Within ωB97X-D3(BJ), the product complex of the gas-phase oxygen transfer Rh(EtCp) + N2O → RhO(EtCp) + N2 (triplet state) is found to have a ΔS with respect to the free reactants at 298 K and 1 bar of -145.5 J/(mol K), a r(Rh–N) for the extra bond linking the two reactants of 2.05 Å, a MBO of the extra Rh–N bond between the two reactants of 0.41, a q_Hirshfeld (first reactant fragment) of 0.28 e and a net spin population on the first reactant fragment of 1.02.
Within ωB97X-D3(BJ), the reactant-side complex (gas-phase protolysis, ZrCl4 + CH3CH2OH → Zr(CH3CH2O)Cl3 + HCl) (calculated as a singlet) is found to have a ΔS with respect to the free reactants at 298 K and 1 bar of -144.6 J/(mol K) and a q_Hirshfeld (first reactant fragment) of -0.24 e.
the gas-phase complex formed between WOF4 and HCOOH prior to the addition step that gives W(HCOO)(OH)F4 (calculated as a singlet) was studied in ωB97X-D3(BJ), where its ΔS with respect to the free reactants at 298 K and 1 bar equals -167.7 J/(mol K), its r(F–H) for the extra bond linking the two reactants equals 1.41 Å, its MBO of the extra F–H bond between the two reactants equals 0.21 and its q_Hirshfeld (first reactant fragment) equals -0.19 e.
Within ωB97X-D3(BJ), the product complex of the gas-phase ligand exchange GaH2(CH3) + AlH3 → GaH3 + AlH2(CH3) (singlet) is found to have a ΔS with respect to the free reactants at 298 K and 1 bar of -148.5 J/(mol K), a r(Ga–Al) for the extra bond linking the two reactants of 2.57 Å, a MBO of the extra Ga–Al bond between the two reactants of 0.38, a r(Ga–H) for the extra bond linking the two reactants of 1.73 Å, a MBO of the extra Ga–H bond between the two reactants of 0.49 and a r(H–Al) for the extra bond linking the two reactants of 1.76 Å.
the reactant complex of the gas-phase oxidative addition Rh(acac) + H2S → RhH(acac)(SH) (triplet; acac: acetylacetonate) was studied in ωB97X-D3(BJ) (remark: a ground state's spin is unsure), where its ΔS with respect to the free reactants at 298 K and 1 bar equals -135.8 J/(mol K).
the reactant-side complex (gas-phase ligand exchange, RhCl3 + SiH2Cl2 → RhHCl2 + SiHCl3) (calculated as a singlet) was studied in ωB97X-D3(BJ) (remark: a ground state's spin is unsure), where its ΔS with respect to the free reactants at 298 K and 1 bar equals -171.1 J/(mol K).
the reactant complex of the gas-phase oxidative addition Ru(Me-amd)2(CO) + Si2H6 → Ru(Me-amd)2(SiH3)2(CO) (singlet; Me-amd: N,N'-dimethylacetamidinate) was studied in ωB97X-D3(BJ), where its ΔS with respect to the free reactants at 298 K and 1 bar equals -188.5 J/(mol K), its r(Ru–H) for the extra bond linking the two reactants equals 1.61 Å, its MBO of the extra Ru–H bond between the two reactants equals 0.55 and its q_Hirshfeld (first reactant fragment) equals 0.16 e.
Within ωB97X-D3(BJ), the product complex of the gas-phase ligand exchange SiH3N(CH3)2 + Ga(CH3)3 → SiH2(CH3)(N(CH3)2) + GaH(CH3)2 (calculated as a singlet) is found to have a ΔS with respect to the free reactants at 298 K and 1 bar of -201.3 J/(mol K), a r(N–Ga) for the extra bond linking the two reactants of 2.16 Å, a MBO of the extra N–Ga bond between the two reactants of 0.35 and a q_Hirshfeld (first reactant fragment) of 0.14 e.
the product complex of the vapor-phase ligand redistribution BBr2CH2CH3 + Zn(C2H5)2 → BBr(CH2CH3)2 + Zn(C2H5)Br (calculated as a singlet) was studied in ωB97X-D3(BJ), where its ΔS with respect to the free reactants at 298 K and 1 bar equals -190.0 J/(mol K), its r(Br–Zn) for the extra bond linking the two reactants equals 2.47 Å, its MBO of the extra Br–Zn bond between the two reactants equals 0.57 and its q_Hirshfeld (first reactant fragment) equals -0.15 e.
Within ωB97X-D3(BJ), the reactant complex of the gas-phase protolysis Ni(NH2)Cl + NH3 → Ni(NH2)2 + HCl (triplet) is found to have a ΔS with respect to the free reactants at 298 K and 1 bar of -125.2 J/(mol K), a q_Hirshfeld (first reactant fragment) of -0.26 e and a net spin population on the first reactant fragment of 1.94.
an intermediate complex in the gas-phase insertion reaction of HfI4 with GeH2 forming Hf(GeH2I)I3 (on the singlet surface but off the reaction path, with the old bonds as well as the new) was studied in ωB97X-D3(BJ), where its ΔS with respect to the free reactants at 298 K and 1 bar equals -153.5 J/(mol K), its r(Hf–H) for the extra bond linking the two reactants equals 2.10 Å, its MBO of the extra Hf–H bond between the two reactants equals 0.29 and its q_Hirshfeld (first reactant fragment) equals -0.07 e.
the product complex of the gas-phase protolysis Pt(CH3)3Cp + N2H4 → Pt(NH2NH)(CH3)3 + CpH (singlet) was studied in ωB97X-D3(BJ), where its ΔS with respect to the free reactants at 298 K and 1 bar equals -191.4 J/(mol K), its r(C–N) for the extra bond linking the two reactants equals 4.12 Å, its MBO of the extra C–N bond between the two reactants equals 0.13 and its q_Hirshfeld (first reactant fragment) equals 0.07 e.
the reactant complex of the gas-phase ligand exchange W(CH3)3Cl3 + Al(CH3)3 → W(CH3)4Cl2 + Al(CH3)2Cl (singlet) was studied in ωB97X-D3(BJ), where its ΔS with respect to the free reactants at 298 K and 1 bar equals -174.3 J/(mol K) and its q_Hirshfeld (first reactant fragment) equals 0.27 e.
an intermediate of the gas-phase silylation Hf(N(CH3)2)4 + SiH2Cl2 → Hf(N(CH3)2)3(SiHCl2) + HN(CH3)2 (singlet PES, new H–N bond alongside the initial Hf–N bond, without any other reacting bonds) was studied in ωB97X-D3(BJ), where its ΔS with respect to the free reactants at 298 K and 1 bar equals -194.7 J/(mol K), its r(Hf–Cl) for the extra bond linking the two reactants equals 2.64 Å, its MBO of the extra Hf–Cl bond between the two reactants equals 0.47, its r(Hf–H) for the extra bond linking the two reactants equals 2.18 Å, its MBO of the extra Hf–H bond between the two reactants equals 0.24 and its q_Hirshfeld (first reactant fragment) equals 0.17 e.
Within ωB97X-D3(BJ), the reactant-side complex (gas-phase protolysis, Ta(CH3)3(NH2)Cl + NH3 → Ta(CH3)3(NH2)2 + HCl) (calculated as a singlet) is found to have a ΔS with respect to the free reactants at 298 K and 1 bar of -178.8 J/(mol K) and a q_Hirshfeld (first reactant fragment) of -0.27 e.
the product complex of the gas-phase ligand exchange Cu(iPr-amd) + SiH2Cl2 → CuH + SiHCl2N(C(CH3)(NCH(CH3)2))(CH(CH3)2) (singlet; iPr-amd: N,N'-diisopropylacetamidinate) was studied in ωB97X-D3(BJ), where its ΔS with respect to the free reactants at 298 K and 1 bar equals -185.2 J/(mol K) and its q_Hirshfeld (first reactant fragment) equals 0.20 e.
Within ωB97X-D3(BJ), the reactant complex of the gas-phase abstraction Ni(tmeda)Cl2 + F → Ni(CH3N(CH3)CH2CHN(CH3)CH3)Cl2 + HF (doublet; tmeda: tetramethylethylenediamine) (remark: spin-contaminated) is found to have a ΔS with respect to the free reactants at 298 K and 1 bar of -153.5 J/(mol K), a r(Ni–F) for the extra bond linking the two reactants of 1.81 Å, a MBO of the extra Ni–F bond between the two reactants of 0.68, a q_Hirshfeld (first reactant fragment) of 0.30 e and a net spin population on the first reactant fragment of 0.99.
the reactant complex of the gas-phase protolysis Pt(CH3O)(CH3)2Cp + CH3OH → Pt(CH3O)2(CH3)Cp + CH4 (calculated as a singlet) was studied in ωB97X-D3(BJ), where its ΔS with respect to the free reactants at 298 K and 1 bar equals -149.0 J/(mol K) and its q_Hirshfeld (first reactant fragment) equals 0.11 e.
the reactant complex of the gas-phase abstraction Pt(acac)2 + O → Pt(CH3C(O)CHC(CH2)O)(acac) + OH (triplet; acac: acetylacetonate) was studied in ωB97X-D3(BJ), where its ΔS with respect to the free reactants at 298 K and 1 bar equals -96.1 J/(mol K), its r(C–O) for the extra bond linking the two reactants equals 2.32 Å, its MBO of the extra C–O bond between the two reactants equals 0.25, its q_Hirshfeld (first reactant fragment) equals 0.12 e and its net spin population on the first reactant fragment equals 0.26.